Simulation summary

When PtSbAs in Pnma is calculated with DFT-LDA, the volume per atom is 21.2 A^3/atom. When Li₂ZnSiSe₂S₂ in Pmn2₁ is calculated with r2SCAN meta-GGA, the total magnetic moment per atom is 0.00 μ_B/atom. We ran HSEsol on In₁₇TaSb₆S₃₆ in Pm and found that its volume per atom is 22.9 A^3/atom. We ran HSE06 hybrid DFT on Rb₂BeSiTe₂Se₂ in Fdd2 and found that its calculated band gap E_g is 2.49 eV. When Sr₃As₂S₆ in R3c is calculated with r2SCAN with spin-orbit coupling, the energy gap from the r2SCAN meta-GGA with spin-orbit interaction is 2.36 eV. We ran r2SCANh on Ag₃AuIn₂(SO₄)₆ in P1̄ and found that its E_f is -1.27 eV/atom. We ran HSE06+D3 on HgPt₁₇S₃₆ in P3̄m1 (remark: the magnetic order is undecided) and found that its maximum atomic magnetic moment μ_max is 0.13 μ_B and its μ_0M is 0.02 T. We ran HSE06 hybrid DFT on ZrIr₂SnSb₂ in P4̄m2 and found that its calculated band gap E_g is 0.00 eV. When a (001)-oriented surface of PaOI₃ in C2/m is calculated with r2SCAN+rVV10, the γ_surf is 0.12 J m⁻². When BaV2WO6 in P-62m is calculated with r2SCAN meta-GGA, the volume per atom is 13.2 A^3/atom. When magnesium oxide in P3m1 is calculated with r2SCAN meta-GGA, the mass per unit volume is 3.50 g/cm3 and the energy of cohesion is 5.18 eV/atom. In the lab, MgO (Fm-3m) shows a cohesive energy of 1000 kJ/mol (enthalpy of atomization). In the lab, MgO (periclase, cubic, Fm-3m) shows a density of 3.6 g/cm³. When LuAl₃S₆ in R3m is calculated with HSE06+D3, the E_f is -1.44 eV/atom. When ZnGa₁₄GeN₁₆ in Pmm2 is calculated with r2SCANh, the volume per atom is 11.3 A^3/atom. When CaAu(BF₄)F₆ in R3̄ is calculated with r2SCAN+rVV10, the mass per unit volume is 4.44 g/cm3, the decomposition energy (negative if stable) is 14 meV/atom and the energy of cohesion is 4.07 eV/atom. We ran r2SCAN+rVV10 on a (101)-oriented surface of LiPd₂Al in I4/mmm and found that its γ_surf is 1.60 J m⁻². When Hf₂Zr₃N₆ in P3̄m1 is calculated with a learned potential, on a structure that the potential relaxed and DFT didn't, the volume after relaxation with a machine-learning interatomic potential instead of DFT is 12.00 A^3/atom, the MLIP formation energy (MLIP-relaxed structure, no DFT relaxation) is -1.730 eV/atom and the MLIP energy above competing phases (MLIP-relaxed structure, no DFT relaxation) is 87 meV/atom. We ran DFT (PBEsol) on θ-copper dialuminide and found that its mass per unit volume is 4.50 g/cm3, its decomposition energy (negative if stable) is 9 meV/atom and its DOS at the Fermi level is 0.35 per eV per atom. When CuAl2 (I4/mcm) is measured, the density is 4.34 g/cm³ (θ, tetragonal). We ran DFT (PBEsol) on Ta₆CN₂ in P312 and found that its total magnetic moment per atom is 0.00 μ_B/atom. When Rb₄Bi₂Si₂O₇(CO₃)₂ in C2 is calculated with r2SCAN+rVV10 (remark: or more), the largest principal effective mass of holes is 50 mₑ. We ran r2SCAN+rVV10 on Mg₉Si₂Te₁₂ in P3̄1m and found that its mass per unit volume is 4.72 g/cm3, its decomposition energy (negative if stable) is 75 meV/atom and its energy of cohesion is 3.18 eV/atom. When a (101̄1)-oriented surface of Ho₂ScHfRe₆Os₂ in P3m1 is calculated with r2SCAN meta-GGA, the γ_surf is 2.62 J m⁻². We ran r2SCAN+rVV10 on CdI in P3̄m1 and found that its mass per unit volume is 5.36 g/cm3, its decomposition energy (negative if stable) is 57 meV/atom and its energy of cohesion is 1.87 eV/atom. When IrPtCu₂Be₄ in I4/mmm is calculated with r2SCAN meta-GGA, the E_f is -0.46 eV/atom. When Pt₂Bi₃ in R3̄c is calculated with r2SCAN meta-GGA, the shear modulus of elasticity is 21 GPa and the modulus of elasticity is 58 GPa. We ran r2SCAN meta-GGA on SrScHf2N4 in C2/m and found that its total magnetic moment per atom is 0.00 μ_B/atom. We ran HSE06, as a correction to r2SCAN+rVV10 on a (111)-oriented surface of Pb₂Hf₂Ge₁₁O₃₀ in C2/m and found that its ionization energy (HSE06) is 8.67 eV and its electron affinity χ of the lowest-energy surface calculated with HSE06 is 6.00 eV. When MnCo3Si4 in R3 is calculated with r2SCAN meta-GGA, the E_f is -0.41 eV/atom. When Ca₄Ni₃O₁₀ in Pbca is calculated with r2SCAN meta-GGA, the E_f is -2.01 eV/atom. When the (10-1) surface of Ca2MgMoO6 in P-1 is calculated with r2SCAN meta-GGA (remark: perhaps lowered by a distortion), the γ_surf is 0.84 J m⁻². We ran r2SCAN meta-GGA on Sm₂Te₃O₁₂ in P3̄m1 (element: O) and found that its O vacancy formation energy E_vac at the surface is 0.31 eV. When Cu₆P₂Se₅S₃ in Pm is calculated with r2SCAN meta-GGA, the E_f is -0.27 eV/atom. We ran G0W0 from r2SCAN on K4Na4Tl3InAl4F24 in P-42m and found that its bandgap calculated with G0W0 is 7.30 eV.